## underdense amorphous InGaZnO4 of density 5.53 g/cm³, O atom (bonded to 2 In and 2 Zn; 3.18 Å from the defect) at interstitial H (charge +1; as a hydroxyl; nearest metals In at 2.6 Å, Zn at 2.7 Å, In at 2.8 Å, Ga at 3.0 Å and In at 3.1 Å)
HSE06 on r2SCAN geometries results
remark: such values missed their lab check; a learned potential made the glass
¹⁷O quadrupolar coupling constant C_Q: 1.42 MHz